DFT results

Formula; System; Method; Remark; Binding energy (positive if bound) relative to 4 separate atoms of interstitial H 7.0 Å into the 4H-SiC (Fermi level at the VBM of 4H-SiC) [eV]; Binding energy (positive if bound) relative to 4 separate atoms of interstitial H 7.0 Å into the 4H-SiC (Fermi level at mid-gap of 4H-SiC) [eV]
Si vacancy with added 4 H near the interface of SiO2 on the polar faces of 4H-SiC; distance from interface 1 0.7 Å, within 4H-SiC, (0001) Si-face in contact with SiO2; r²SCAN; "one site in one model; the defect moves or rebonds away from this site; includes a wider rearrangement of the stack; not checked against measurements"; 7.89; 15.02